DFT results

crystal  system  method  remark  result
RuO<sub>3</sub>(OH)* → RuO<sub>4</sub>* + H* on Ru(0001)  -  harmonic transition-state theory on rev-vdW-DF2  this method missed its lab check on barriers  lg(k<sub>fwd</sub>/s⁻¹) at 200 °C 5.0; lg(k<sub>fwd</sub>/s⁻¹) at 300 °C 6.4; lg(k<sub>fwd</sub>/s⁻¹) at 400 °C 7.4; log10 of the reverse rate coefficient in s⁻¹ per surface site at 300 °C, for unit coverages of the reacting species 5.1
CO* → C* + O* on CO-precovered Mo(110) (7.1 CO/nm²)  cell cross-section 1.12 nm^2  harmonic transition-state theory on rev-vdW-DF2  this method missed its lab check on clean surfaces' barriers; the barrier may be too high, as the path starts above the reactants' lowest state  lg(k<sub>fwd</sub>/s⁻¹) at 200 °C 0.4; lg(k<sub>fwd</sub>/s⁻¹) at 300 °C 2.4; lg(k<sub>fwd</sub>/s⁻¹) at 400 °C 3.8
reaction Ni(tmeda)* → Ni(CH3N(CH2)CH2CH2N(CH3)CH3)* + H* on Ni/Si-terminated NiSi(111)  tmeda: tetramethylethylenediamine  harmonic transition-state theory on r²SCAN+rVV10//rev-vdW-DF2  the same calculation in rev-vdW-DF2 missed its lab check on barriers  lg(k<sub>fwd</sub>/s⁻¹) at 200 °C -1.2; lg(k<sub>fwd</sub>/s⁻¹) at 300 °C 1.5; lg(k<sub>fwd</sub>/s⁻¹) at 400 °C 3.5; log10 of the reverse rate coefficient in s⁻¹ per surface site at 300 °C, for unit coverages of the reacting species -3.6
the reaction cyclo[CCCH2CHCCCHCH2]* → CCHCH2CCCH2CHC* on Rh(211)  -  harmonic transition-state theory on r²SCAN+rVV10//rev-vdW-DF2  the same calculation in rev-vdW-DF2 missed its lab check on barriers; the slab's lower magnetic state isn't used  lg(k<sub>fwd</sub>/s⁻¹) at 200 °C 4.1; lg(k<sub>fwd</sub>/s⁻¹) at 300 °C 5.7; lg(k<sub>fwd</sub>/s⁻¹) at 400 °C 6.9; log₁₀ of the backward rate constant k<sub>b</sub> (s⁻¹) at 300 °C 0.5
the reaction SiClF2* → SiF2* + Cl* on Si-terminated TaSi2(10-12)  -  harmonic transition-state theory on RPBE//rev-vdW-DF2  -  lg(k<sub>fwd</sub>/s⁻¹) at 200 °C 7.7; lg(k<sub>fwd</sub>/s⁻¹) at 300 °C 8.5; lg(k<sub>fwd</sub>/s⁻¹) at 400 °C 9.1; log10 of the reverse rate coefficient in s⁻¹ per surface site at 300 °C, for unit coverages of the reacting species 8.5
C<sub>2</sub>H<sub>5</sub>* -> CH<sub>3</sub>CH* + H* on RhSi(011) with the MnP structure, Si-terminated, in the b < a < c setting  -  harmonic transition-state theory on RPBE//rev-vdW-DF2  -  lg(k<sub>fwd</sub>/s⁻¹) at 200 °C -0.7; lg(k<sub>fwd</sub>/s⁻¹) at 300 °C 1.6; lg(k<sub>fwd</sub>/s⁻¹) at 400 °C 3.2; log10 of the reverse rate coefficient in s⁻¹ per surface site at 300 °C, for unit coverages of the reacting species 8.9
scission of surface-bound CF<sub>3</sub>C(O)<sub>2</sub>CHC(CF<sub>3</sub>)O into surface-bound CHC(CF<sub>3</sub>)O and CF<sub>3</sub>C(O)O on Ir(211)  -  harmonic transition-state theory on rev-vdW-DF2  this method missed its lab check on barriers  lg(k<sub>fwd</sub>/s⁻¹) at 200 °C 8.5; lg(k<sub>fwd</sub>/s⁻¹) at 300 °C 9.3; lg(k<sub>fwd</sub>/s⁻¹) at 400 °C 9.8; log10 of the reverse rate coefficient in s⁻¹ per surface site at 300 °C, for unit coverages of the reacting species -3.7